The etch step *GaF + HF(g) → *GaF-F + H (on 1 N) (HF splitting its H-F bond) on GaN(10-10) with each surface Ga terminated by one F and each surface N by one H (in-plane cell area of 0.99 nm²) was studied in r²SCAN+rVV10, where its product Ga-F bond length (new bond) equals 1.78 Å.